When the inverse Heusler GaFeMn2(110) surface (F-43m) (thickness t = 6.0 Å) is calculated with HISS (remark: doubtful), the WF is 4.56 eV.

When the Ni3W(100) surface (I4/mmm) (thickness t = 7.1 Å) is calculated with hybrid DFT (HSE06), the WF is 4.97 eV.

When the MoW(100) surface (P4/nmm) (thickness t = 11.1 Å) is calculated with r2SCAN+SOC, the WF is 4.67 eV.

When a (10-10) film of Ti2Rh3Cu (about 7 Å thick ({211} on the underlying cubic axes), with Ag for the outermost Cu) is calculated with DFT (r2SCAN), the WF is 4.02 eV.

We ran MS-B86bl on the RhZrAs(010) surface (Pnma) (thickness t = 7.8 Å) and found that its WF is 4.05 eV.

When the Zr5CN4(010) surface (Immm) (thickness t = 9.1 Å) is calculated with r2SCAN+D3(BJ)-ATM, the WF is 2.16 eV.

We ran DFT (r2SCAN) on the Au2Sr3Ge2(001) surface (C2/m) (thickness t = 7.2 Å) and found that its WF is 2.86 eV.

When the CoHf3Ge2(001) surface (Pnma) (thickness t = 15.4 Å) is calculated with DFT (r2SCAN), the WF is 4.24 eV.

When the (110) surface of TiNb4Mo5 (P4/mmm) (6.8 Å film) is calculated with HSEsol, the WF is 4.79 eV.

We ran DFT (r2SCAN) on the (10-10) surface of La3IrNi2Zn3 (P-62m) (6.2 Å film) and found that its WF is 2.65 eV.

When the NiLa3Si3(010) surface (Imm2) (thickness t = 10.8 Å) is calculated with hybrid DFT (HSE06), the WF is 3.59 eV.

When a 2D form of V2PtTe6 (C2/m) (2L) is calculated with HLE17, the WF is 6.35 eV.

When a (001) thin film of CuAu2 (about 11 Å thick, with zinc in place of the outermost gold) is calculated with HISS, the WF is 3.76 eV.

We ran HSE12 on the CuAg5(010) surface (Amm2) (thickness t = 7.0 Å) and found that its WF is 4.11 eV.

When the MoSrF6(110) surface (I4/m) (thickness t = 8.7 Å) is calculated with DFT-PBEsol, the WF is 4.88 eV.

We ran HSE03 on the CoSc(110) surface (Pm-3m) (thickness t = 13.0 Å) (remark: doubtful) and found that its WF is 3.40 eV.

We ran r2SCAN+rVV10+SOC on the Al4Ir3(0001) surface (R-3m) (thickness t = 13.5 Å) and found that its WF is 4.61 eV.

When a (10-10) thin film of AlK2F6 (film thickness ~10 Å, plane indexed on the ordered lattice) is calculated with DFT (LDA), the WF is 7.88 eV.

When the Cu2NiSi(100) surface (I-4m2) (thickness t = 9.0 Å) is calculated with DFT-PBEsol, the WF is 4.80 eV.

When the ZnRu2V(110) surface (Fm-3m) (thickness t = 4.2 Å) is calculated with r2SCAN+SOC, the WF is 4.78 eV.

We ran DFT-PBEsol on the RhRuCaC2(100) surface (I-4m2) (thickness t = 14.8 Å) and found that its WF is 4.84 eV.

When a (100) thin film of Al4CuRu (about 12 Å thick, with indium in place of the outermost aluminum) is calculated with DFT-PBEsol, the WF is 4.10 eV.

We ran DFT (r2SCAN) on the IrZrHf2N(110) surface (Cmcm) (thickness t = 9.3 Å) and found that its WF is 3.53 eV.

When the WVTaSi6(110) surface (Fmm2) (thickness t = 7.9 Å) is calculated with hybrid DFT (HSE06), the WF is 4.77 eV.